We ran r2SCAN (VASP, relaxed) on an amorphous Ti0.62(Si,Ge)0.38 contact to Si0.5Ge0.5 with Ga replacing Ge at film site 10 (neighbors: 8 Ti + 1 Si, sample 1) and found that its E_seg relative to the bulk is 0.0593 eV, its change in n-type Schottky barrier height is -0.0108 eV and its dopant-induced volume change is 0.371 Å³.

We ran r2SCAN (VASP, relaxed) on phosphorus replacing silicon at site 1 (surrounded by 1 Ge and 3 Si) in atomic layer 2 of sample 1 of an amorphous Ti0.50(Si,Ge)0.50 contact on Si0.5Ge0.5 and found that its E_seg relative to the bulk is -0.594 eV, its change in n-type Schottky barrier height is -0.245 eV and its dopant-induced volume change is 0.910 Å³.

We ran HSE06 + spin-orbit coupling on sample 3 of the junction between amorphous Ti0.62(Si,Ge)0.38 and the underlying Si0.5Ge0.5 with one S atom in an interstice of the film (site 3, coordination shell of 4 Ti, 2 Ge and 1 Si) and found that its E_seg relative to the bulk is -2.07 eV and its change in n-type Schottky barrier height is -0.0118 eV.

We ran HSE06 + spin-orbit coupling on As substituting for Si in plane 4 (site 1, 4 Si neighbors) at the a-Ti0.50Si0.50/Si interface, sample 11 and found that its E_seg relative to the bulk is -0.117 eV and its change in n-type Schottky barrier height is -0.439 eV.

When sample 3 of the Si/amorphous Ti0.33Si0.67 junction with Si replaced by C at site 2 of the film (neighbour shell of 3 Ti and 2 Si) is calculated with r2SCAN (VASP, relaxed), the E_seg relative to the bulk is -1.02 eV, the change in n-type Schottky barrier height is -0.0357 eV and the dopant-induced volume change is -2.94 Å³.

When S for Si in plane 1 (site 2, with 2 Ti and 3 Si as neighbours) at a contact of amorphous Ti0.50Si0.50 on Si, sample 6 is calculated with PET-MAD (a learned potential, unrelaxed), the E_seg relative to the bulk is -1.24 eV.

When Se for Si in the film (site 4, with 6 Ti and 1 Si as neighbours) at a contact of amorphous Ti0.50Si0.50 on Si, sample 6 is calculated with r2SCAN (VASP, relaxed), the E_seg relative to the bulk is -2.82 eV, the change in n-type Schottky barrier height is -0.0746 eV and the dopant-induced volume change is 4.76 Å³.

We ran r2SCAN (our DFT code, unrelaxed) on arsenic replacing silicon at site 1 (surrounded by 1 Ge and 3 Si) in atomic layer 5 of sample 4 of an amorphous Ti0.33(Si,Ge)0.67 contact on Si0.5Ge0.5 and found that its E_seg relative to the bulk is -0.0882 eV and its change in n-type Schottky barrier height is -0.737 eV.